HSE03 run on CoC2N2S2, 2D sheet finished: theoretical energy gap = 1.61 eV
LAK run on L21 Co2FeIn finished: magnetic moment = 1.40 Bohr magnetons per atom
r2SCAN meta-GGA run on Ni4GeSi in C2/m, at 6 GPa finished: theoretical energy gap = 0.00 eV
DFT (PBEsol) run on niobium titanium nitride (Nb2Ti3N5) in I4/mmm, +1% strain applied along the [100] axis finished: volume per atom = 9.9 Å^3/atom
PBE+U run on sodium chromium oxide (Na6Cr2O7) in Pc finished: a-axis length = 6.077 angstrom, length of lattice vector b = 8.231 angstrom, lattice parameter c = 10.59 angstrom, angle β between the conventional lattice vectors a and c = 123.3 °
DFT (PBEsol) run on titanium niobium oxide (TiNbO4) in Cmmm finished: distance from niobium to the furthest atom in its first coordination sphere = 2.030 angstrom
DFT (PBE) run on gallium aluminum phosphide (GaAl6P7) in R3m finished: conduction-band effective mass = 0.33 mₑ
PBE+D3 run on SnSi3O8 in Immm finished: conduction-band effective mass = 0.32 mₑ
DFT (PBEsol) run on LaAs3O8 in Cm (remark: doubtful) finished: orientationally averaged effective hole mass (harmonic average) = 3.491 mₑ
PBEsol+D3(BJ) run on NiAs-type SnCu in P63/mmc, +0.5% strain applied along the [0001] axis finished: density of electronic states g(E) within roughly 0.2 eV on either side of the Fermi level = 0.321 states/eV per atom, Fermi-surface average of vF = 11.16 10⁵ m/s
r2SCAN meta-GGA run on WAs2O7 in P21/c, +2.4% biaxial strain in the (010) plane finished: conduction-band effective mass = 1.07 mₑ
DFT-LDA run on LiV2O4 spinel, -1.5% strain applied along the [001] axis finished: density of electronic states g(E) within roughly 0.4 eV on either side of the Fermi level = 0.673 states/eV per atom, DOS spin polarization near EF = 54.67 %, max. atomic spin moment ms = 0.975 μ_B